{"formula": "elementary step COH* → CO* + H* on D0₂₃-type ZrAl₃(110) with Al termination", "xc": "optB88-vdW//rev-vdW-DF2", "remark": "the same calculation in rev-vdW-DF2 missed its lab check", "activation barrier from the adsorbed reactant [eV]": 0.52}